Computed values

We ran PET-OMat-S (machine-learned potential) on Ca2CdGe (Fmmm) (+2% uniaxial strain along [001]) and found that its strain energy is 1.120 meV atom⁻¹ and its stress along the uniaxial loading direction (positive for tension) is 0.601 GPa.
When SrSnO3 (strontium tin oxide) (R-3) (-3% uniaxial strain along [0001], other dimensions held) is calculated with rigid-ion Morse (force field), the strain energy is 6.622 meV atom⁻¹ and the stress along the uniaxial loading direction (positive for tension) is -4.884 GPa.
We ran revPBE on rutile tin(IV) oxide (-0.75% uniaxial strain along [001]) and found that its strain energy is 0.618 meV atom⁻¹ and its stress along the uniaxial loading direction (positive for tension) is -1.994 GPa.
When Ba2BiTaO6 (Pmm2) (+3% biaxial strain in the (001) plane) is calculated with PET-OMAD-S (machine-learned potential), the strain energy is 5.419 meV atom⁻¹ and the avg. in-plane stress (+ = tension) is 1.461 GPa.